First-principles data

Formula, Symmetry, System, Method, Remark, Result
LiNbO3-type lithium metatantalate, -, platinum on the tantalum site, HSE06, a further charge may be stable; the carriers may be the host's own; a charge may not be stable, highest stable charge 3 e
Al2SbAs, P-4m2, "interstitial Li, an ordered alloy", DD-RSH-CAM, a lower state may be missing; this method missed its lab check, highest stable charge 1 e; lowest stable charge 0.00 e
3R-MoS2, R3m, Rh on Mo's site, DD-RSH-CAM, -, highest stable charge 1 e
rhombohedral yttrium oxide fluoride, -, cadmium on the yttrium site, r2SCAN with HSE06 band edges, the carriers may be the host's own; a charge may not be stable; a further charge may be stable; this method missed its lab check, highest stable charge 1 e
HfZrO4, P21, "Pb on Hf's site, an ordered alloy", r2SCAN with HSE06 band edges, a further charge may be stable, highest stable charge 0.00 e; lowest stable charge -2 e
InAl3P4, P-43m, "chromium on the aluminum site, ordered alloy", HSE06, this method missed its lab check, highest stable charge 1 e
rhombohedral BaTiO3, R3m, La on Ti's site, HSE06, not checked against measurements, highest stable charge 1 e
Ge4SeS3, P-1, "magnesium interstitial, ordered alloy", HSE06, a further charge may be stable; a lower state may be missing; this method missed its lab check, highest stable charge 2 e
rhombohedral diantimony tritelluride, -, nickel on the antimony site, HSE06, a further charge may be stable; this method missed its lab check, highest stable charge 0.00 e
indium monophosphide, -, nitrogen interstitial, HSE06, a lower state may be missing; a charge may not be stable; this method missed its lab check, highest stable charge 2 e
aluminium antimonide, -, rhenium on the aluminum site, HSE06, -, highest stable charge 1 e; lowest stable charge -1 e
luzonite Ga3AlAs4, -, "silver on the gallium site, ordered alloy", DD-RSH-CAM, a charge may not be stable, highest stable charge 1 e; lowest stable charge -2 e